Relaxed structures from a DFT study of B on Ga's site at the As core of the 30° Shockley partial in GaAs (F-43m)

They can include metastable forms and reference structures, such as a clean host or a free molecule. Learned potentials proposed many of the starting structures, and made any amorphous part.

The defect in the dipole's cell (As288BGa287, charge -2), relaxed in r2SCAN:
576
Lattice="21.4436 -19.6645 0.9696 20.3312 19.6645 -0.8532 0 0 16.0337" pbc="T T T"
As 12.494 9.383 -0.352
Ga 28.729 10.263 -0.287
As 17.187 6.121 -0.18
As 24.155 6.13 -0.152
Ga 26.46 6.954 -0.206
As 19.49 9.393 -0.162
As 26.434 9.407 -0.21
Ga 14.824 10.202 -0.229
Ga 21.808 10.214 -0.157
As 14.854 12.667 -0.203
Ga 24.137 13.496 -0.151
As 21.914 2.854 -0.072
Ga 17.239 3.665 -0.111
Ga 24.217 3.676 -0.099
Ga 19.507 6.937 -0.148
As 21.821 12.669 -0.122
Ga 17.186 13.483 -0.13
As 24.18 15.948 -0.078
As 17.252 15.939 -0.045
Ga 19.586 16.774 -0.018
Ga 14.988 0.4 0.11
Ga 26.859 -2.861 0.236
Ga 12.892 -2.812 0.326
As 29.297 -6.948 0.404
As 31.642 -3.59 0.395
As 12.64 -0.349 0.377
Ga 10.68 -6.121 0.463
Ga 31.624 -6.075 0.497
As 10.629 -3.678 0.455
As 8.388 -6.966 0.596
Ga 6.166 -2.889 0.714
Ga 33.999 -2.81 0.862
As 6.35 -0.434 0.857
Ga 4.066 0.413 0.942
As 41.211 -0.427 1.107
Ga 38.929 0.413 1.165
As 4.249 2.873 1.204
As 34.16 -0.366 1.28
Ga 6.606 3.675 1.274
As 6.648 6.138 1.373
Ga 34.489 3.751 1.505
As 34.528 6.193 1.533
Ga 8.999 6.903 1.562
Ga 11.33 10.242 1.621
As 32.189 2.998 1.673
As 13.66 6.059 1.734
Ga 29.909 7.013 1.669
As 29.891 9.452 1.69
As 11.435 2.503 1.785
Ga 13.691 3.574 1.829
Ga 27.678 3.685 1.848
As 27.623 6.143 1.788
Ga 15.989 6.906 1.809
As 15.99 9.375 1.787
As 22.971 9.401 1.843
Ga 18.317 10.201 1.838
Ga 25.282 10.228 1.805
As 25.288 12.681 1.839
As 18.433 2.858 1.91
As 25.382 2.858 1.909
Ga 20.742 3.672 1.919
As 20.683 6.127 1.862
Ga 22.995 6.946 1.852
As 18.341 12.662 1.874
Ga 20.665 13.488 1.891
As 23.216 -0.42 2.045
As 30.04 -0.41 1.952
Ga 18.564 0.407 2.039
Ga 25.516 0.403 2.007
As 20.724 15.945 1.973
Ga 23.05 16.782 1.95
As 16.273 -0.414 2.065
As 18.731 -16.787 2.209
Ga 21.048 -15.961 2.178
As 21.041 -3.686 2.187
Ga 16.383 -2.863 2.201
Ga 23.352 -2.872 2.19
B 11.608 0.355 2.162
As 21.11 -13.504 2.253
Ga 16.499 -12.661 2.31
Ga 23.433 -12.688 2.266
As 16.501 -10.211 2.33
As 23.452 -10.23 2.292
Ga 18.811 -9.402 2.289
Ga 25.779 -9.422 2.337
As 18.788 -6.951 2.269
As 25.769 -6.962 2.308
Ga 14.143 -6.133 2.338
Ga 21.099 -6.138 2.256
As 14.089 -3.686 2.282
As 28.052 -3.685 2.284
Ga 30.371 -2.824 2.32
Ga 11.867 -9.395 2.44
Ga 28.095 -6.143 2.38
Ga 32.166 0.657 2.374
As 30.456 -10.277 2.488
As 11.841 -6.949 2.45
As 32.794 -6.942 2.538
Ga 9.578 -2.797 2.514
Ga 7.264 -6.142 2.628
As 7.295 -3.699 2.693
Ga 35.135 -6.155 2.758
As 35.19 -3.695 2.844
Ga 7.61 0.423 2.834
Ga 37.548 -2.892 2.937
As 2.885 -0.417 2.938
As 9.851 -0.44 3.008
Ga 0.59 0.415 3.014
As 37.785 -0.437 3.149
Ga 35.504 0.365 3.246
As 7.77 2.857 3.293
As 35.617 2.855 3.458
Ga 33.376 7.008 3.549
Ga 10.167 3.512 3.617
As 10.175 6.02 3.587
Ga 31.083 3.854 3.687
As 31.05 6.269 3.676
Ga 12.486 6.909 3.702
As 12.494 9.39 3.651
Ga 28.738 10.24 3.718
As 28.841 2.864 3.839
As 17.192 6.126 3.828
Ga 26.465 6.956 3.799
As 19.492 9.396 3.844
As 26.435 9.405 3.797
Ga 14.824 10.21 3.777
Ga 21.81 10.217 3.85
As 14.848 12.676 3.805
As 14.951 2.843 3.857
As 21.916 2.853 3.933
Ga 17.256 3.675 3.898
Ga 24.217 3.672 3.907
As 24.16 6.127 3.854
Ga 19.511 6.942 3.858
As 21.822 12.672 3.885
Ga 17.181 13.486 3.88
Ga 24.138 13.5 3.857
As 24.184 15.954 3.934
As 19.751 -0.416 4.049
As 12.748 -0.329 3.961
Ga 15.086 0.394 4.042
Ga 22.047 0.401 4.036
Ga 28.911 0.382 3.976
As 17.239 15.944 3.972
Ga 19.573 16.777 3.99
As 26.627 -0.424 4.054
As 22.196 -16.785 4.173
Ga 17.58 -15.962 4.23
Ga 24.533 -15.966 4.184
As 17.566 -3.685 4.203
As 24.531 -3.695 4.218
Ga 19.867 -2.868 4.177
Ga 12.907 -2.811 4.249
As 17.641 -13.502 4.296
As 24.592 -13.506 4.27
Ga 19.954 -12.684 4.265
Ga 26.928 -12.697 4.337
As 19.967 -10.227 4.29
Ga 15.345 -9.397 4.344
Ga 22.285 -9.413 4.292
As 15.32 -6.951 4.326
As 22.267 -6.958 4.27
Ga 17.624 -6.134 4.271
Ga 24.587 -6.149 4.296
Ga 26.848 -2.87 4.252
As 13.041 -10.219 4.415
As 26.954 -10.232 4.357
As 29.299 -6.945 4.412
As 31.657 -3.588 4.4
Ga 29.291 -9.423 4.464
Ga 10.707 -6.163 4.498
Ga 31.629 -6.074 4.502
As 10.66 -3.728 4.505
As 8.401 -6.985 4.607
Ga 6.169 -2.867 4.725
As 6.369 -0.405 4.834
Ga 34.037 -2.847 4.854
Ga 32.249 0.653 4.858
Ga 4.071 0.412 4.953
As 41.174 -0.421 5.113
Ga 38.881 0.414 5.195
As 4.244 2.873 5.217
As 34.37 -0.431 5.274
Ga 6.596 3.68 5.291
As 6.646 6.14 5.385
Ga 34.51 3.756 5.478
As 34.534 6.196 5.531
As 32.226 2.978 5.635
Ga 9.001 6.892 5.555
Ga 11.328 10.242 5.627
As 11.38 2.779 5.723
As 13.678 6.098 5.737
Ga 29.903 7.013 5.709
As 29.893 9.447 5.712
Ga 13.718 3.627 5.817
Ga 27.669 3.686 5.826
As 27.618 6.141 5.797
Ga 16.004 6.928 5.816
As 15.997 9.389 5.792
As 22.962 9.39 5.85
Ga 18.323 10.206 5.846
Ga 25.272 10.207 5.813
As 25.264 12.653 5.849
As 30.238 -0.352 5.947
As 18.442 2.856 5.918
As 25.375 2.855 5.918
Ga 20.748 3.67 5.928
As 20.682 6.123 5.868
Ga 22.993 6.938 5.857
As 18.343 12.663 5.879
Ga 20.665 13.488 5.897
As 16.299 -0.421 6.046
Ga 18.585 0.405 6.035
Ga 25.48 0.4 6.043
As 20.717 15.943 5.976
Ga 23.036 16.782 5.954
As 23.191 -0.424 6.067
Ga 11.593 0.343 6.091
As 18.719 -16.785 6.221
Ga 21.041 -15.96 6.188
As 14.104 -3.671 6.242
As 21.037 -3.687 6.197
Ga 16.403 -2.869 6.2
Ga 23.347 -2.875 6.201
As 21.105 -13.501 6.263
Ga 16.504 -12.66 6.314
Ga 23.43 -12.685 6.275
As 16.503 -10.212 6.339
As 23.452 -10.226 6.301
Ga 18.812 -9.401 6.298
Ga 25.781 -9.415 6.349
As 18.787 -6.95 6.279
As 25.775 -6.953 6.318
Ga 14.157 -6.129 6.327
Ga 21.097 -6.139 6.266
As 28.073 -3.664 6.29
Ga 30.399 -2.786 6.319
Ga 11.888 -9.454 6.443
As 11.884 -7.026 6.444
Ga 28.105 -6.129 6.387
As 30.457 -10.284 6.491
As 32.789 -6.942 6.547
Ga 7.237 -6.196 6.63
Ga 9.543 -3.011 6.592
As 7.232 -3.761 6.709
Ga 35.129 -6.153 6.776
As 35.173 -3.691 6.877
As 2.856 -0.416 6.927
Ga 37.525 -2.878 6.954
Ga 0.575 0.418 6.999
Ga 7.35 0.404 6.953
As 9.53 -0.625 7.221
As 37.702 -0.416 7.19
Ga 35.409 0.448 7.328
As 7.761 2.832 7.308
As 35.597 2.908 7.478
As 10.159 6.061 7.614
Ga 33.379 6.981 7.563
Ga 10.153 3.573 7.653
Ga 31.083 3.73 7.674
As 31.07 6.181 7.675
Ga 12.489 6.917 7.712
As 12.494 9.396 7.659
Ga 28.727 10.235 7.729
As 28.811 2.884 7.839
As 17.195 6.127 7.835
Ga 26.458 6.942 7.81
As 26.43 9.392 7.807
Ga 14.827 10.209 7.785
As 14.853 12.671 7.811
Ga 28.993 0.438 7.913
As 14.946 2.842 7.856
As 21.916 2.851 7.945
Ga 17.255 3.673 7.9
Ga 24.217 3.672 7.918
As 24.153 6.124 7.864
Ga 19.513 6.939 7.866
As 19.489 9.394 7.854
Ga 21.806 10.21 7.859
As 21.809 12.664 7.895
Ga 17.184 13.485 7.884
Ga 24.122 13.485 7.867
As 24.146 15.936 7.942
As 26.691 -0.413 8.035
As 17.244 15.941 7.969
Ga 19.573 16.776 7.995
As 12.934 -0.453 8.071
As 19.735 -0.416 8.069
Ga 15.187 0.395 8.052
Ga 22.029 0.398 8.057
As 22.191 -16.784 8.18
Ga 17.578 -15.953 8.246
Ga 24.526 -15.961 8.195
As 17.565 -3.686 8.215
As 24.535 -3.687 8.228
Ga 19.864 -2.867 8.189
As 17.636 -13.493 8.31
As 24.591 -13.503 8.278
Ga 19.951 -12.679 8.276
As 19.966 -10.222 8.302
Ga 22.285 -9.409 8.302
As 22.267 -6.953 8.281
As 15.315 -6.947 8.333
Ga 17.621 -6.137 8.283
Ga 24.59 -6.143 8.306
Ga 12.983 -2.906 8.279
Ga 26.856 -2.863 8.255
Ga 26.93 -12.702 8.354
As 13.042 -10.244 8.438
As 26.954 -10.236 8.368
Ga 15.339 -9.4 8.351
As 29.297 -6.948 8.419
As 31.642 -3.589 8.412
Ga 29.291 -9.428 8.469
Ga 10.737 -6.298 8.476
Ga 31.624 -6.074 8.513
As 10.756 -3.896 8.477
As 8.395 -6.999 8.611
Ga 6.118 -2.892 8.74
Ga 34 -2.808 8.877
As 6.162 -0.426 8.91
Ga 3.919 0.428 8.989
As 41.192 -0.424 9.108
Ga 38.914 0.414 9.172
As 4.225 2.876 9.232
As 34.165 -0.364 9.295
Ga 6.601 3.653 9.315
As 6.644 6.121 9.402
Ga 34.489 3.752 9.526
As 34.526 6.194 9.559
Ga 8.989 6.911 9.585
Ga 11.33 10.244 9.638
As 11.431 2.788 9.718
As 32.189 2.998 9.691
As 13.689 6.119 9.743
Ga 29.907 7 9.687
As 29.894 9.435 9.707
As 9.583 -0.638 9.796
Ga 13.742 3.658 9.822
As 27.621 6.135 9.807
Ga 16.014 6.939 9.824
As 16 9.397 9.803
Ga 25.274 10.21 9.82
As 18.435 2.856 9.927
As 25.379 2.854 9.928
Ga 20.742 3.671 9.936
Ga 27.676 3.679 9.867
As 20.681 6.124 9.878
Ga 22.992 6.939 9.869
As 22.964 9.391 9.859
Ga 18.324 10.211 9.856
As 18.337 12.667 9.891
As 25.27 12.658 9.852
Ga 20.658 13.487 9.909
As 30.042 -0.41 9.97
Ga 25.507 0.4 10.029
As 20.701 15.941 9.99
Ga 23.017 16.775 9.969
As 16.302 -0.419 10.097
As 23.204 -0.42 10.073
Ga 11.78 0.362 10.075
Ga 18.584 0.405 10.069
As 18.724 -16.786 10.226
Ga 21.04 -15.957 10.196
As 21.033 -3.682 10.211
Ga 16.41 -2.87 10.219
Ga 23.346 -2.871 10.211
As 21.106 -13.5 10.27
Ga 16.496 -12.655 10.331
Ga 23.43 -12.686 10.285
As 23.451 -10.228 10.31
Ga 18.807 -9.398 10.31
As 25.768 -6.962 10.328
As 18.782 -6.945 10.295
Ga 21.094 -6.135 10.277
As 14.124 -3.701 10.297
As 28.052 -3.687 10.302
Ga 30.372 -2.825 10.338
As 16.494 -10.201 10.355
Ga 25.779 -9.421 10.36
Ga 14.162 -6.149 10.353
Ga 28.097 -6.148 10.399
Ga 9.581 -3.022 10.432
Ga 32.17 0.656 10.392
As 30.452 -10.272 10.507
Ga 11.888 -9.461 10.466
As 11.885 -7.035 10.477
As 32.793 -6.941 10.554
Ga 7.244 -6.182 10.635
As 7.257 -3.744 10.697
Ga 35.134 -6.153 10.775
As 35.189 -3.694 10.861
Ga 7.506 0.351 10.866
Ga 37.546 -2.891 10.956
As 2.783 -0.425 10.97
Ga 0.518 0.42 11.037
As 37.788 -0.437 11.168
Ga 35.507 0.365 11.266
As 7.814 2.791 11.308
As 35.615 2.855 11.479
As 10.17 6.051 11.62
Ga 33.377 7.009 11.585
Ga 10.188 3.558 11.661
Ga 31.084 3.854 11.707
As 31.05 6.27 11.698
Ga 12.493 6.92 11.723
As 12.495 9.398 11.67
Ga 28.736 10.234 11.732
As 17.192 6.127 11.844
Ga 26.462 6.952 11.817
As 26.433 9.401 11.813
Ga 14.826 10.216 11.796
As 14.847 12.68 11.824
As 14.936 2.848 11.868
As 28.841 2.864 11.858
Ga 17.247 3.671 11.91
Ga 24.213 3.67 11.926
As 24.157 6.124 11.872
Ga 19.511 6.939 11.876
As 19.491 9.393 11.862
Ga 21.807 10.212 11.868
As 21.815 12.666 11.9
Ga 17.18 13.488 11.9
Ga 24.128 13.49 11.871
As 24.167 15.941 11.939
Ga 28.912 0.382 11.994
As 21.91 2.852 11.953
As 17.236 15.944 11.993
Ga 19.568 16.776 12.015
As 19.726 -0.412 12.101
As 26.628 -0.424 12.072
Ga 15.11 0.395 12.075
Ga 22.029 0.4 12.069
As 22.182 -16.784 12.192
Ga 17.577 -15.96 12.249
Ga 24.52 -15.959 12.211
As 17.557 -3.676 12.243
As 24.528 -3.693 12.237
Ga 19.859 -2.863 12.206
As 12.834 -0.424 12.184
As 17.638 -13.499 12.315
As 24.588 -13.502 12.291
Ga 19.952 -12.682 12.284
As 19.965 -10.225 12.309
Ga 22.283 -9.412 12.31
As 22.265 -6.957 12.289
Ga 17.616 -6.127 12.3
Ga 24.586 -6.147 12.315
Ga 12.947 -2.875 12.289
Ga 26.847 -2.871 12.27
Ga 26.931 -12.709 12.367
As 26.956 -10.241 12.378
Ga 15.339 -9.382 12.374
As 29.301 -6.951 12.432
As 15.308 -6.93 12.371
As 31.658 -3.591 12.418
As 13.041 -10.219 12.467
Ga 29.293 -9.432 12.491
Ga 10.712 -6.193 12.465
Ga 31.629 -6.077 12.522
As 10.689 -3.766 12.462
As 8.399 -6.992 12.614
Ga 6.143 -2.875 12.737
Ga 34.038 -2.849 12.873
As 6.263 -0.419 12.866
Ga 3.996 0.411 12.949
Ga 32.253 0.651 12.876
As 41.161 -0.423 13.157
Ga 38.872 0.412 13.226
As 4.244 2.864 13.229
As 34.374 -0.434 13.294
Ga 6.624 3.625 13.312
As 6.654 6.101 13.403
Ga 34.51 3.756 13.502
As 34.535 6.197 13.561
Ga 9.003 6.873 13.606
As 9.446 -0.568 13.729
As 11.422 2.774 13.744
As 32.227 2.977 13.655
Ga 29.904 7.023 13.728
As 29.89 9.46 13.733
Ga 11.328 10.235 13.651
Ga 13.724 3.652 13.838
Ga 27.67 3.69 13.844
As 13.685 6.115 13.755
As 27.619 6.147 13.816
Ga 16.008 6.936 13.832
As 16.001 9.395 13.81
Ga 25.274 10.213 13.829
As 18.426 2.856 13.938
As 25.375 2.857 13.936
Ga 20.737 3.667 13.947
As 20.678 6.122 13.888
Ga 22.991 6.939 13.876
As 22.964 9.392 13.867
Ga 18.326 10.209 13.864
As 18.347 12.665 13.898
As 25.27 12.661 13.859
Ga 20.669 13.489 13.916
As 30.241 -0.353 13.964
As 20.725 15.944 13.994
Ga 23.049 16.78 13.972
As 16.214 -0.405 14.141
As 23.192 -0.423 14.087
Ga 18.527 0.405 14.091
Ga 25.481 0.402 14.06
As 18.716 -16.786 14.239
Ga 21.036 -15.96 14.209
As 21.035 -3.686 14.219
Ga 16.374 -2.853 14.237
Ga 23.345 -2.874 14.221
Ga 11.595 0.34 14.215
As 21.104 -13.502 14.281
Ga 16.504 -12.657 14.335
Ga 23.428 -12.684 14.295
As 23.453 -10.225 14.318
Ga 18.811 -9.399 14.318
As 25.776 -6.953 14.333
As 18.784 -6.948 14.302
Ga 21.096 -6.138 14.285
As 28.075 -3.665 14.306
As 14.07 -3.638 14.339
Ga 30.4 -2.787 14.336
As 16.501 -10.207 14.362
Ga 25.781 -9.414 14.365
Ga 14.133 -6.098 14.38
Ga 28.106 -6.129 14.404
As 30.457 -10.298 14.523
Ga 11.871 -9.4 14.478
As 11.845 -6.956 14.486
Ga 9.528 -2.857 14.459
As 32.789 -6.947 14.568
Ga 7.243 -6.174 14.637
As 7.257 -3.744 14.699
Ga 35.128 -6.155 14.797
As 35.174 -3.694 14.897
Ga 7.558 0.351 14.906
Ga 37.526 -2.881 14.977
As 2.874 -0.421 14.965
Ga 0.591 0.415 15.036
As 37.703 -0.419 15.221
As 7.796 2.796 15.337
Ga 35.41 0.444 15.352
As 35.599 2.903 15.497
Ga 33.372 7.002 15.583
Ga 10.188 3.475 15.712
Ga 31.084 3.735 15.691
As 10.176 5.998 15.657
As 31.069 6.188 15.693
Ga 12.484 6.899 15.74
Ga 28.996 0.441 15.927
As 14.923 2.847 15.881
As 28.813 2.887 15.855
As 26.697 -0.411 16.048
As 19.731 -0.417 16.088
Ga 22.027 0.401 16.072
As 22.197 -16.786 16.194
Ga 24.533 -15.966 16.207
As 17.552 -3.682 16.238
As 24.539 -3.687 16.242
Ga 19.856 -2.868 16.209
Ga 17.58 -15.956 16.264
As 17.639 -13.497 16.326
As 24.593 -13.506 16.294
Ga 19.953 -12.682 16.293
As 19.969 -10.225 16.317
Ga 22.287 -9.41 16.318
As 22.271 -6.955 16.295
Ga 17.614 -6.132 16.303
Ga 24.592 -6.143 16.32
Ga 26.932 -12.706 16.359
As 26.955 -10.238 16.378
Ga 15.335 -9.393 16.372
As 15.306 -6.942 16.361
As 13.03 -10.215 16.461
Ga 29.291 -9.427 16.49
